Calculated properties

Zn6S3Se2Te (P3m1) by DFT-PBEsol → K$_0$ 67 GPa
Ti2N (Cmcm) by DFT-PBEsol → D(E) averaged from about 0.2 eV below to about 0.2 eV above E$_F$ 0.502 states/eV per atom, polycrystalline shear modulus in the Voigt-Reuss-Hill approximation 109.3 GPa, Young's modulus (Voigt–Reuss–Hill average) 271.6 GPa, unscreened plasma energy averaged over polarisation directions 3.826 eV, ρ$_{0λ}$ averaged over transport directions 13.42 10⁻¹⁶ Ω m², Poisson's ratio from the Hill-averaged bulk and shear moduli 0.243